Simulation summary

We ran r2SCAN on HSE06 geometries on a nearest-neighbor V(As)–B(Ga) pair in cubic gallium monoarsenide (charge 0, spin 1/2, about Cs symmetry, nucleus: As with 4 Ga at 2.44 to 2.50 Å, 6.59 Å from the atom with the most spin, mean of 2 alike) (remark: this charge is never the stable one) and found that its arsenic-75 quadrupolar coupling constant CQ is -23.7 MHz and its Voronoi atomic spin population ρ is 0.007 electrons.